Calculated properties

Crystal, Space group, Case, Method, Remark, Result
Mo2As3 (001), #11, 8.6 Å thick layer, DFT-PBEsol, -, work function 4.73 eV
stannite copper zinc germanium sulfide, #121, "gold dopant on a zinc site, 1-in-5 replacement", DFT-r2SCAN, -, cell parameter a 5.313 Å; c lattice constant 10.57 Å; ⟨d⟩ from the doped site to its 4 NNs 2.468 Å; change in cell volume per atom 0.762 %
Ge3Si2C (11-20), #156, 7.4 Å thick layer, DFT-r2SCAN, doubtful: it includes the strain energy of another functional's geometry, surface formation energy 1.03 J/m²
TiFeCoSn, F-43m, -, DFT-r2SCAN, doubtful, enthalpy of formation -0.20 eV per atom
LiTlSSe, C2, "P substituting for S, 1 in 10", r2SCAN+rVV10, -, total spin moment m_s of the cell 1 μB; maximum spin magnetic moment on a single atom 0.536 μB
MgZr2Pt, -, "thin film exposing the (110) face, roughly 12 Å in thickness, outermost Mg sites occupied by In", DFT-PBEsol, -, calculated E_gap 0.00 eV
YScAuAg, -, "thin film exposing the (110) face, roughly 10 Å in thickness, outermost Ag sites occupied by Zn", DFT-PBEsol, -, work function 3.56 eV
NaLiZnTe2, P3m1, "(11-20) surface, 11.0 Å film", r2SCAN+SOC, doubtful: it includes the strain energy of another functional's geometry, surface formation energy 0.29 J/m²
Ti5Ge3, P63/mcm, "Li substituting for Ge, 16.7% Li", DFT-PBEsol, -, density of states within about 0.4 eV of the Fermi energy 0.896 states/eV per atom
Rb2NaP, P63/mmc, "neutral P vacancy, 32-atom cell, from the pure elements", DFT-HSE06, doubtful: it includes the strain energy of another functional's geometry, defect formation energy 2.55 eV
FePt4, I4/m, "(110) surface, 13.0 Å film", HISS, doubtful: it includes the strain energy of another functional's geometry, surface formation energy 2.19 J/m²
Cr2FeAl, F-43m, "(110) surface, 8.0 Å film", optB86b-vdW, doubtful, work function 4.90 eV
ZrCr2Al4, #139, -, SevenNet-l3i5 (machine-learned potential), -, V/N 15.1 Å3/atom
Y2Pt3Cu, P63/mmc, -, DFT-HSE06, -, calculated E_gap 0.00 eV
LuFeNO, P4/mmm, -, PET-OMat-S (machine-learned potential), -, Hill-averaged shear modulus G_H 94.71 GPa; E_Hill 236.4 GPa; elastic tensor component C11 262.9 GPa; elastic tensor component C12 76.06 GPa; elastic tensor component C13 88.10 GPa; elastic tensor component C33 409.6 GPa
Ca2Mg4Zn, #166, -, DFT-PBEsol, without LO-TO splitting, highest-frequency Γ mode without LO–TO splitting 248 1/cm